Computed values

Nb₄CN₃ (Cmm2, No. 35) by BLYP -> density of states within about 0.4 eV of the Fermi level 0.339 states/eV per atom
Mg₂SrCO (P3m1, No. 156) by DFT-PBEsol -> energy of formation -0.75 eV/atom